Calculated properties

[HSE] c-diindium trioxide, N_O-Ge_In, +1 charge state, spin-1/2, at the In site with 6 O neighbors at an average distance of 2.18 Å, near-C1 symmetry (remark: this charge is never the stable one): total net spin on germanium atoms = -0.01 electrons, total net spin on indium atoms = 0.00 electrons, total net spin on nitrogen atoms = 0.83 electrons, total net spin on oxygen atoms = 0.18 electrons
[transition-state theory on optB88-vdW//r²SCAN+rVV10] clean (0001) facet of Ru, tetrakis(dimethylamido)hafnium adsorbed on a full inhibitor layer of HCOOH (bound by HCOOH → CHO2* + ½ H2; 7.6 per nm²), A = 1.57 nm², P = 10 Pa (remark: not checked against measurements; with estimated vibrations): log10 θeq of the intact molecule at 250 °C, neglecting reactions = -5.4
[DD-PBE0 on HSE06 geometries] aluminium nitride, point defect O_i, charge -1, spin 1/2, about Cs symmetry, nucleus: O with 3 Al at 1.73 to 1.96 Å, part of the defect, 2.03 Å from the atom with the most spin (remark: this charge is never the stable one): ¹⁷O isotropic hyperfine coupling constant = -93.8 MHz, electron–nuclear dipolar coupling constant T for ¹⁷O (A∥ = A_iso + 2T) = -40.6 MHz, oxygen-17 quadrupole coupling constant (QCC) = -2.68 MHz, Voronoi spin population of the atom = 0.238 electrons
[r²SCAN+rVV10] bare (111) facet of CuO, ligand transfer O* + NbF5 → O-NbF4* + F*, which hands F to a top Cu atom (originally bonded to 3 O), in-plane supercell area: 1.39 nm2 (remark: r2SCAN+rVV10 distorts this crystal's cell): interatomic F-Cu distance in the activated complex (bond made by the reaction) = 1.87 Å, interatomic Nb-O distance in the activated complex (bond made by the reaction) = 2.00 Å, r(Nb-F) at the TS, bond broken = 2.70 Å, lower-bound estimate of the imaginary harmonic frequency at the transition state = 155 cm⁻¹
[r²SCAN+rVV10 with PBEsol's Born charges and ε∞] TiO2 (anatase, 8 f.u.) with Y on 1 of the Ti sites and 1 H in interstitial positions, lowest-energy configuration found, relaxed to zero stress, space group P1, parent anatase axes with a ≤ b, single domain at 0 K and constant strain (remark: this method missed its lab check; functionals disagree over twofold along one direction; the cell is polar, so this may be a frozen ferroelectric's response): avg. static dielectric constant κ = 56.2, static εr (E ∥ a) = 41.0, static dielectric constant along b = 103, static dielectric constant along c = 24.2
[ωB97M-V without VV10//ωB97X-D3(BJ)] gaseous SiMeEt, name: ethyl(methyl)silicon: molecular dipole moment = 1.24 D
[PBEsol ΔSCF on r²SCAN+rVV10 geometries] clean MgO(100) slab, O atom (bonded to C, and to Mg of the surface; one of 2 alike) of intact adsorbed CO2, areal coverage of 0.71 per square nanometer (remark: not checked against measurements): ΔBE(O 1s) vs. O bonded to C in CO2(g) = -5.25 eV
[ωB97M-V/SMD//B3LYP-D4 with no outer waters] aqueous [Ga(C2H3N3)2(H2O)4]³⁺ ion, octahedral, singlet, ligand bound by 2 ring N, protonated at ring N ×2; ligand, in any protonation state: 1,2,4-triazole: HOMO energy = -11.020 eV, LUMO eigenvalue (state may have diffuse character) = 0.304 eV, solvation free energy (continuum model) = -1631.5 kJ/mol, dipole moment relative to the centre of mass = 5.00 D
[ωB97M-V//ωB97X-D3(BJ)] dissociative electron ionisation of an isolated SiHFClBr molecule into SiHFBr⁺, atomic chlorine and 2 outgoing electrons (remark: not checked against measurements): thermodynamic threshold energy at 0 K = 12.70 eV
[RPBE//rev-vdW-DF2] MoO(NH)(OH)Cl2* dissociation to MoO(NH)(OH)Cl* and Cl* on the Mo/N termination of β-Mo2N(001) (remark: this method puts whole depositions too far uphill): ΔrE for separately adsorbed species = -0.70 eV
[ωB97M-V/SMD//B3LYP-D4] HF-induced gallium–oxygen bond cleavage in [Ga(OH)3–OSi(OH)3]⁻ (a molecular model of gallium silicate) in aqueous medium, extra explicit waters: 3, etchant: 1 M, path: new group binds to the metal first (remark: this method missed its lab check; in ωB97M-V/SMD it lies below a neighboring minimum, so is no barrier from that side; includes the metal's uptake of water; the metal may hold too few waters; forms with a further bridge, which can be much lower, were left out): ΔG(TS3, Ga–O cleavage) vs. separated reactants at 25 °C = 3.7 kJ/mol
[dielectric-dependent range-separated hybrid r²SCAN] an adatom of Cl on free-standing monolayer SnS (puckered): most stable charge state for EF at midgap = -1 e, highest accessible stable charge state q = 1 e, lowest thermodynamically stable charge state = -1 e
[r²SCAN+rVV10] vacuum-separated Hf0.5Zr0.5O2 (001) slab containing 2 cation planes and constructed from the non-centrosymmetric orthorhombic structure (space group Pca2_1), polar c axis, layer-by-layer Hf/Zr ordering, 2 adsorbed H2O per face per 26 Å² surface unit cell (remark: not checked against measurements; it may have no barrier to the lower form; sensitive to the arrangement of H; only metastable; the k-mesh can miss a band edge): ionization potential (IP) on the positive-polarization side = 5.46 eV, ionization energy (IE) at the face with negative polarization charge = 5.78 eV, electron affinity χ of the positively poled surface = 0.93 eV, electron affinity (negative polarization face) = 1.25 eV, calculated band-gap energy (counting any surface states) = 4.53 eV
[B2GP-PLYP-D3(BJ)//ωB97X-D3(BJ)] dissociative attachment process e + AlHI2 → I + AlHI⁻ in the gas phase (remark: not checked against measurements): thermodynamic threshold energy at 0 K = 1.70 eV
[harmonic transition-state theory on optB88-vdW//rev-vdW-DF2] reaction Co(acac)* → Co* + acac* on Co(0001), acac: acetylacetonate (remark: the same calculation in rev-vdW-DF2 missed its lab check on barriers; the saddle has no imaginary mode on a rigid slab): log10(k1/s⁻¹), forward step, T = 200 °C = 6.4, log10(k1/s⁻¹), forward step, T = 300 °C = 7.4, log10(k1/s⁻¹), forward step, T = 400 °C = 8.1, lg(k_rev/s⁻¹) at 300 °C, site-normalised, unit coverages = 8.8
[r²SCAN] amorphous InGaZnO4, O atom (bonded to 1 In, 1 Ga and 1 Zn; to 1 In, 1 Ga and 2 Zn without the defect; 3.37 Å from the defect) at interstitial H (charge -1; as a hydroxyl; nearest metals Zn at 2.3 Å, Zn at 2.5 Å, Ga at 2.6 Å, Zn at 2.6 Å and Ga at 2.7 Å) (remark: not checked against measurements; a learned potential made the glass; metals trap two of the electrons, and in HSE06 such forms are almost never as stable as charge +1; without the cell's charged background, about 0.2 eV higher per unit of positive charge; with the core hole its sign may differ): initial-state O 1s binding energy relative to the average for oxygen in the defect-free film = 0.03 eV, initial-state ΔBE(O 1s) vs. the same atom without the defect = -0.86 eV
[rev-vdW-DF2] Br2 on clean W(110), coverage 0.88 per nm², reacted: split into 2 × Br (on W), 1 Br-Br bond opened: length of the shortest adsorbate-to-surface Br-W bond = 2.64 Å
[optB88-vdW//r²SCAN+rVV10] clean (110) facet of Mo, reaction Ru(EtCp)2 → Ru(EtCp)* + EtCp* (Ru(EtCp)2 = bis(ethylcyclopentadienyl)ruthenium) at a full inhibitor layer of bis(dimethylamino)dimethylsilane (bound by SiMe2(NMe2)2 → SiC6H17N2* + ½ H2; 2.0 per nm²), 1.54 nm² periodic slab model (remark: not checked against measurements; from a constrained structure, not a true saddle; the inhibitors move aside, over an unknown barrier): transition-state energy relative to the separated reactants = 0.62 eV, surface reaction barrier starting from the adsorbed state = 1.62 eV, shift of the transition-state energy by the inhibitor, inhibited less uninhibited surface, each at its best site = 2.80 eV
[ωB97X-D3(BJ)] gaseous TaFCl4⁺, doublet, cation of: tetrachlorofluorotantalum: ZPE = 0.209 eV, lowest normal-mode frequency (harmonic) = 22 cm⁻¹, highest ν_harm = 740 cm⁻¹
[one-shot HSE06 on r²SCAN+rVV10 orbitals and geometries] 6-cation-layer rutile (P42/mnm) TiO2(100) slab in vacuum, 2×2 in-plane cell, uptake of 1 NH3 per face per 54 Å² (remark: not checked against measurements; sensitive to the arrangement of H; the k-mesh can miss a band edge): VBM depth below the mean vacuum level of the two faces = 7.37 eV
[rev-vdW-DF2] the reaction Al(C2H5)(acac)* → Al(acac)* + C2H5* on Al/Co-terminated CoAl(110), acac: acetylacetonate: transition-state Al–C bond length for the bond being broken = 3.24 Å, TS imaginary mode frequency with a frozen slab (absolute value) = 105 cm⁻¹, q_Bader(ads) at the TS = 0.47 e, zero-point vibrational energy correction to the forward reaction barrier = -0.02 eV
[r²SCAN-D4//PBE0-D3(BJ)] gas-phase reaction AuCl(N2) → AuCl + N2 (remark: this method missed its lab check): bond dissociation enthalpy at 298 K = 137.6 kJ/mol
[LC-ωPBE-D3(BJ)/SMD//B3LYP-D4] the aqueous reaction H2O + SiH2(OH)(SiH2SiH3) → SiH2(OH)2 + Si2H6, undissociated molecules at 1 mol/L in pure water, no explicit solvent (remark: checked against only a few measurements): ΔrG(25 °C) = -100.3 kJ/mol
[HSE06 on r²SCAN+rVV10 geometries] polar orthorhombic (Pca21) Hf0.5Zr0.5O2 with Ca on 3.12% of the cation sites and compensating vacancies on 1.56% of the O sites, uniform switching with polar-spacer interchange, (001) film, ε_biax = +2%, one quasirandom Zr16Hf15CaO63 cell (remark: not checked against measurements; the path passes a structure below both polar states; may be too low, as this method's own top may lie elsewhere): barrier height for polarization switching = 8.2 meV per formula unit
[LAK on r²SCAN geometries] a-In–Ga–Zn–O with cation ratio In:Ga:Zn = 2:1:1, In atom (with a share of the trapped electrons; neighbours O at 2.03, 2.10 and 2.16 Å; nearest metal Zn at 2.67 Å; 1.83 Å from the defect) at an O vacancy (charge 0; the missing O was bonded to 3 In and 1 Zn; nearest metals Zn at 1.7 Å, In at 1.8 Å, In at 2.2 Å, In at 2.6 Å and Zn at 3.5 Å) (remark: such values missed their lab check, which had only other elements; a learned potential made the glass): ¹¹⁵In nuclear quadrupole coupling constant (C_Q) = -230 MHz, quadrupolar asymmetry = 0.42
[optB88-vdW//rev-vdW-DF2] SiFI2* -> SiI2* + F* on IrSi(011) with Si termination, in the b < a < c setting (remark: not checked against measurements): ΔrE for separately adsorbed species = -0.57 eV
[PBE0-D3(BJ)/SMD//B3LYP-D4] oxidation by aqueous H2O2 of the Si–Si bond in silicon modeled as a SiH2(OH)–SiH(SiH3)2 cluster, stepwise oxidative pathway, 1 M etchant, 3 added explicit waters (remark: this method missed its lab check; in ωB97M-V/SMD it lies below a neighboring minimum, so is no barrier from that side): G_rel of the Si–O bond-forming, H-transfer transition state TS1 (25 °C, zero at separated reactants) = 64.3 kJ/mol
[r²SCAN] substitutional N on the O site in amorphous In-Ga-O (In:Ga = 1:1), where the host O had one 1.83 Å bond to Ga and two bonds to In of 2.11 and 2.16 Å (remark: a learned potential made the glass; not checked against measurements, and a related check on crystals missed; one site in one model): incorporation energy of ½N2 into the O vacancy (initial charge 0, final charge -1, Fermi energy at the CBM, negative if exothermic) = -0.04 eV, incorporation energy of ½N2 into the O vacancy (initial charge +2, final charge -1, Fermi energy at the CBM, negative if exothermic) = -0.47 eV
[r²SCAN+rVV10] wurtzite Zn0.67Mg0.33O doped with Ti (2.08% of cation sites), charge-compensated by cation vacancies (2.08% of cation sites), fully relaxed, single Zn30Mg16TiO48 SQS, single domain (remark: this method missed its lab check): piezoelectric tensor component d33 = 18.4 pm/V, piezoelectric tensor component d31 = -7.8 pm/V, piezoelectric tensor component d15 = -10.6 pm/V, d33,f with in-plane substrate clamping, along c = 8.96 pm/V
[r²SCAN-D4//ωB97X-D3(BJ)] removal of one bromine atom from an isolated NiClBr molecule to leave NiCl (remark: not checked against measurements): bond dissociation energy (BDE) at 0 K = 3.76 eV
[ωB97X-D3(BJ)] gas-phase reaction HfCl4 + C6H5OH → Hf(OC6H5)Cl3 + HCl, second reactant: a molecular model of a phenolic hydroxyl; surface modeled: an oxidised carbon mask, or a resist: r_Hf–O (new bond in product 1) = 1.89 Å, MBO of the newly formed Hf–O bond in product 1 = 1.10, Hirshfeld stockholder charge on the first product's hafnium atom = 0.72 e, newly formed H–Cl bond distance in product 2 = 1.28 Å, Mayer bond order (MBO) of the newly formed H–Cl bond in the second product = 0.99
[r²SCAN with half a core hole] a-In–Ga–Zn–O with cation ratio In:Ga:Zn = 5:1:3, O atom (neighbours Ga at 1.84 Å (which has 4 O), Ga at 1.91 Å (3 O), In at 2.16 Å (6 O); 3.09 Å from the defect) at an O vacancy (charge 0; the missing O was bonded to 2 In, 1 Ga and 1 Zn; nearest metals Ga at 1.7 Å, Zn at 1.7 Å, In at 2.5 Å, In at 3.0 Å and Ga at 3.5 Å) (remark: such values missed their lab check; a learned potential made the glass): change in oxygen K-edge X-ray absorption onset energy from that of the same atom without the defect = -0.14 eV, E_centroid(with defect) − E_centroid(without defect) for the same atom's O K-edge absorption = -0.05 eV